Simulation summary

Q: What does HSE give for BeCdZnSe3 (space group Imm2) (-3.6% uniaxial strain along [010])?
A: The first-shell Be bond distance (max.) is 2.295 angstrom and the strain averaged over the two transverse directions is 0.953 %.